* TaCuF₆ (space group C2/m): r²SCAN+rVV10 (remark: doubtful) electron effective mass m* 4.65 m_0
* BeCu2GeS4 (space group I-4): r²SCAN electron effective mass m* 0.43 m_0
* Sc2MoO6 (space group I-42m): rMS-RPBEl electron effective mass m* 2.64 m_0
* Al₂Te₂S₃ (space group C2/m): HSE06+D3 (remark: doubtful) electron effective mass m* 0.56 m_0
* BeNa2F4 (space group I-42m): GGA-PBEsol electron effective mass m* 0.62 m_0
* C₁₈H₁₆N₂O₄ (space group P-1), at a pressure of 4.5 GPa: rVV10 (remark: doubtful: two programs disagree under rVV10) electron effective mass m* 2.43 m_0
* AlCdAgTe₃ (space group Cm), under biaxial strain of -0.8% in the (001) plane: GGA-PBEsol electron effective mass m* 0.08 m_0
* hexagonal CdTe, shear strain of +4.5% between the [0001] and [11-20] directions: GGA-PBEsol electron effective mass m* 0.06 m_0 [experimental value: unstrained CdTe (zincblende, F-43m): electron mass 0.11 m_e (300 K)]
* Bi2YS4Cl (space group C2/m), on the lattice of Bi2InS4Cl: LAK electron effective mass m* 0.32 m_0
* BiCsSSe (space group R3m), under biaxial strain of -1.6% in the (0001) plane: TASK electron effective mass m* 0.28 m_0
* C₆H₅FN₂ (space group P-1), at a pressure of 4.5 GPa: r²SCAN+D3(BJ) (remark: doubtful) electron effective mass m* 3.87 m_0
* MgPb3Se2Te2 (space group R3m): GGA-PBEsol electron effective mass m* 0.20 m_0
* NbI₅ (space group P-1): rev-vdW-DF2 electron effective mass m* 1.41 m_0
* Sn₂La₂O₇ pyrochlore, ε = -3% along [001], all other strain components zero: r²SCAN electron effective mass m* 0.37 m_0
* C₁₀H₂I₂O₂S₂ (space group P2₁/c), at a pressure of 3 GPa: HSE06+D3(BJ) (remark: doubtful) electron effective mass m* 1.94 m_0
* NiBaO₂ (space group Cmcm), +2.4% equibiaxial strain in (100), other strain components zero: AK13 (remark: doubtful) electron effective mass m* 2.30 m_0